Calculated properties

DFT-PBEsol predicts that F diffusion along the (20-21)[1-210] symmetric tilt grain boundary in hcp Ru (remark: the same calculation in r2SCAN missed its lab check) has a migration barrier of the pair of substitutional F and a vacancy on Ru sites (along [1-210]) of 1.70 eV, a migration barrier of the pair of substitutional F and a vacancy on Ru sites (along [10-1-4]) of 3.88 eV, a migration barrier of the interstitial F (along [1-210]) of 0.59 eV and a migration barrier of the interstitial F (along [10-1-4]) of 2.35 eV.